Simulation summary

With LDA, we obtain for monoclinic Mg2CoZn2Hg [C2/m] a calculated VBM–CBM gap of 0.0 eV.
With PBEsol, we obtain for Ag5AuIn2 [I4/mmm] a lowest zone-center optical phonon frequency (negative if imaginary) of 57.75 cm⁻¹, a basal-plane resistivity due to electron-phonon scattering at 300 K of 6.238 uOhm cm, a phonon-induced electrical resistivity in the c direction at 300 K of 6.144 uOhm cm, a λ of 0.338 and an electronic mean free path at T = 300 K of 15.90 nm.
Calculations on tetragonal Cu3Ag [I4/mmm] (on the lattice of Cu3In) with PBEsol yield a density of electronic states g(E) within roughly 0.2 eV on either side of the Fermi level of 0.305 states/eV per atom, an average vF of 10.68 10⁵ m/s, a direction-averaged Drude plasma frequency of 8.618 eV, an ωp (basal plane) of 8.580 eV, an unscreened plasma frequency along c of 8.695 eV and an orientation-averaged ρλ product of 7.397 10⁻¹⁶ Ω m².
With PBEsol, we obtain for trigonal VHfMoC3 [P-3m1] a lowest zone-center optical phonon frequency (negative if imaginary) of 86.38 cm⁻¹.